Computed values

1. NbTaLu₂O₈ (#3): WC (remark: doubtful: it includes the strain energy of another functional's geometry) ΔE_mix vs. P2/c LuTaO₄ and P2/c LuNbO₄ 0.181 meV atom⁻¹
2. InScLa₂O (#123): r2SCAN+rVV10 calculated energy gap 0.00 eV
3. Pt8SnGe (C2/m): DFT-PBEsol bulk elastic modulus 209 GPa
4. Li₄Sr₃BaSb₄ (#12): GW (G0W0@r2SCAN) calculated direct band gap 1.850 eV
5. In4AlGaP4Sb2 (P1): DFT (r2SCAN) E_f -0.34 eV atom⁻¹
6. PdLiP (#216): PBEsol+DMFT max. long-lived d moment (PM state) 0.029 μ_B, largest unscreened (instantaneous) d-shell local moment 0.819 μ_B, quasiparticle mass enhancement 1.035
7. RhMoTa₂ (#123): hybrid DFT (HSE06) (remark: doubtful: differences from other cells or methods may come from unequal k-meshes, smearings or other settings; without LO-TO splitting) highest optical phonon frequency at Γ 257 cm-1
8. kagome FeGe: DFT (r2SCAN) E_f 0.01 eV atom⁻¹